Simulation summary

pentatitanium trisilicide in No. 193, cadmium incorporated on the titanium sublattice (Cd_Ti), energetically preferred site among the inequivalent ones by RPBE on r2SCAN geometries (remark: not checked against measurements) -> solution energy of Cd relative to bulk Cd and bulk Ti 1.92 eV
an extra Ru atom in amorphous Sc2O3, charge +2, Fermi level at mid-gap, mean over cells' lowest sites by r²SCAN (remark: not checked against measurements; a learned potential made the glass; the glass settled further in some cells) -> E_sol vs. bulk Ru 2.61 eV, formation energy with μ_Ru set to the energy of an isolated Ru atom -3.66 eV
tantalum disilicide in No. 180, carbon trapped by the tantalum vacancy, C coordinated by 4 Si, vacancy formation energy included, referenced to diamond and elemental Ta by r²SCAN (remark: not checked against measurements) -> solution energy without ZPE correction 5.80 eV
an extra Mo atom in amorphous Y2Si2O7, charge +3, Fermi level at mid-gap, mean over cells' lowest sites by PBEsol on r2SCAN geometries (remark: not checked against measurements; a learned potential made the glass) -> E_sol vs. bulk Mo 3.00 eV, formation energy with μ_Mo set to the energy of an isolated Mo atom -4.12 eV
NbSi2 in P6222, Ga on Nb's site, rich limits set by the pure elements or spontaneous vacancies, ignoring other compounds by optB86b-vdW on r2SCAN geometries (remark: not checked against measurements) -> defect formation energy of dissolved Ga, Nb-rich chemical potentials, bulk Ga reference 4.08 eV, defect formation energy of dissolved Ga, Si-rich chemical potentials, bulk Ga reference 2.49 eV
PtAl2 in Fm-3m, Cu on Pt's site, rich limits set by the pure elements or spontaneous vacancies, ignoring other compounds by r²SCAN (remark: not checked against measurements) -> defect formation energy of dissolved Cu, Pt-rich chemical potentials, bulk Cu reference 2.27 eV, defect formation energy of dissolved Cu, Al-rich chemical potentials, bulk Cu reference -0.63 eV
Pt atom dissolved interstitially in amorphous Ti42Si8N50, initial guess: largest voids, structure relaxed, mean across sites by PBEsol on r2SCAN geometries (remark: not checked against measurements; a learned potential made the glass; the glass settled further at some sites) -> E_sol vs. bulk Pt -0.49 eV
Ti3SiC2 in P63/mmc, V on Ti's site, the lowest of the inequivalent sites by PBEsol on r2SCAN geometries (remark: not checked against measurements) -> solution energy of V relative to bulk V and bulk Ti 0.59 eV
dititanium nitride in No. 136, iron interstitial (Fe_i) by PBEsol on r2SCAN geometries (remark: not checked against measurements) -> E_sol(Fe) vs. bulk Fe 3.13 eV
Ni2Si in Pnma, Ge on Ni's site, the lowest of the inequivalent sites by optB86b-vdW on r2SCAN geometries (remark: not checked against measurements) -> solution energy of Ge relative to bulk Ge and bulk Ni 2.50 eV
nickel disilicide in No. 225, zinc incorporated on the nickel sublattice (Zn_Ni), chemical-potential range limited by precipitation of the pure elements or by vacancies forming spontaneously, without other compounds as competing phases by PBEsol on r2SCAN geometries (remark: not checked against measurements) -> defect formation energy of dissolved Zn, Ni-rich chemical potentials, bulk Zn reference 3.15 eV, defect formation energy of dissolved Zn, Si-rich chemical potentials, bulk Zn reference 1.79 eV
tantalum hemicarbide in No. 164, scandium incorporated on the tantalum sublattice (Sc_Ta) by r²SCAN (remark: not checked against measurements) -> solution energy of Sc relative to bulk Sc and bulk Ta 0.37 eV